DFT results

| crystal | symmetry | system | functional | remark | result |
|---|---|---|---|---|---|
| gas-phase reaction Si(NMe2)2(OiPr)2 → Si(NMe2)(OiPr)2 + NMe2 | - | - | ωB97M(2)//PBE0-D3(BJ) | not checked against measurements | ΔH_diss(298 K) of the bond 435.9 kJ mol⁻¹ |
| NH2NH on Mo(110) with 1.7 preadsorbed (CH3)3CN per nm² | - | 1.75 nm² cell | optB88-vdW//rev-vdW-DF2 | the same calculation in rev-vdW-DF2 missed its lab check on clean surfaces | formation energy referenced to gas-phase NH3 and H2 -0.36 eV |
| PdF4 | Fdd2 | - | optB88-vdW//rev-vdW-DF2 | not checked against measurements; counts from a falsely ferromagnetic state of an element | formation free energy at 200 °C including harmonic vibrational contributions, with solid Pd and F2 gas at 1 bar as reference states -0.983 eV atom⁻¹; formation free energy at 300 °C including harmonic vibrational contributions, with solid Pd and F2 gas at 1 bar as reference states -0.918 eV atom⁻¹; formation free energy at 400 °C including harmonic vibrational contributions, with solid Pd and F2 gas at 1 bar as reference states -0.854 eV atom⁻¹ |
| fifth transition state in the aqueous cleavage of the Si-O bond of Si(NH2)3-OSiH3 (a cluster model of silicon oxynitride) by water | - | 3 further explicit waters, in pure water, associative path; at this point: Si-O breaks | ωB97M-V/SMD//B3LYP-D4 | - | Wiberg bond index (WBI) for the Si-O bond to the departing group 0.16; IAO net charge q(Si) of the central atom 1.77 e; leaving-oxygen IAO charge -1.04 e |
| ZrO2, o-phase, Pbca, antipolar | - | clamped to the polar phase's (111) plane at 0% biaxial strain, in its own lowest orientation | PBEsol | not checked against measurements | relative energy with respect to the ferroelectric Pca2_1 film -10.6 meV per formula unit |
| wurtzite zinc monoxide | - | substitutional Sn impurity at the Zn site, charge +1, spin 1/2, about C3v symmetry, nucleus: Zn with 4 O at 1.95 to 2.04 Å, 3.31 Å from the atom with the most spin, mean of 3 alike | HSE06 | probably depends on the cell's size; the isotropic part lacks core polarization | ⁶⁷Zn isotropic hyperfine interaction A_iso 16.7 MHz; ⁶⁷Zn anisotropic hyperfine constant b (A∥ = a + 2b) 0.27 MHz |
| P42/nmc-phase ZrO2 whose cation sites are 6.25% Lu and whose O sites are 1.56% vacant, the vacancies compensating the dopant | - | clamped to the polar phase's (001) plane at 0% biaxial strain, in its own lowest orientation, one quasi-random Zr30Lu2O63 cell | r2SCAN+rVV10 | - | Z*(Lu), mean 3.95 e; Z*(Zr), mean 5.39 e; Z*(O), mean -2.69 e |
| 4H-SiC (P63mc) with a substitutional Sb concentration of 1.3×10²¹/cm³ (2.78% of C lattice sites) | - | periodic array of neutral dopants, site beside 4 Si (hexagonal), at the undoped r2SCAN lattice, site symmetry 3m, no spin-orbit coupling | TASK on r2SCAN geometries | not checked against measurements; another form is close in energy, and other methods may prefer it; the valence band edge is ill-defined | computed mean energy of the lowest impurity band in the gap (above the valence band edge) 0.06 eV; computed bottom of the lowest impurity band in the gap (above the valence band edge) -0.20 eV; computed top of the lowest impurity band in the gap (above the valence band edge) 0.70 eV; filling of the lowest impurity band in the gap 100 %; share on Sb of the lowest impurity band in the gap 29 %; share on Sb's neighbors of the lowest impurity band in the gap 11 % |